First-principles data

Task: estimate the MACE-MPA-0 (machine-learned potential) result for Ag₅Pd₅Sn₂ in #47 (Pmmm-ordered, unlike-pair fraction 33%).
Answer: E − E(Pmmm order, 67% unlike pairs) 19.70 meV/atom

Task: estimate the BEEF-vdW result for Fe₂Ni₅Pd₅ in #25 (Pmm2-ordered, unlike-pair fraction 38%) (remark: doubtful: it includes the strain energy of another functional's geometry).
Answer: E − E(Pmmm order, 67% unlike pairs) 8.035 meV/atom